Calculated properties

formula	system	method	remark	result
a-SiO₂ with a surface OH coverage of 4.1 per nm²	reaction [C6H4N3]* + Ru(EtCp)2 → EtCp* + [C6H4N3]Ru(EtCp) (Ru(EtCp)2 = bis(ethylcyclopentadienyl)ruthenium) at a full inhibitor layer of benzotriazole (bound by benzotriazole + OH* → C6H4N3* + H2O; 2.1 per nm²), less one molecule per cell,, 1.45 nm² of surface per supercell	optB88-vdW//r2SCAN+rVV10	not checked against measurements; from a constrained structure, not a true saddle; one patch of a glass that a learned potential made; the reference layer relaxed to a lower form; the slab has a lower form	transition-state energy (relative to the separated reactants) 1.24 eV; activation barrier (from the adsorbed state) 2.40 eV
clean Ru(0001)	reaction SiH3(NiPr2) → SiH3* + NiPr2* (SiH3(NiPr2) = (diisopropylamino)silane), 1.01 nm² of surface per supercell	r2SCAN+rVV10	this method missed its lab check on barriers	transition-state energy (relative to the separated reactants) -2.92 eV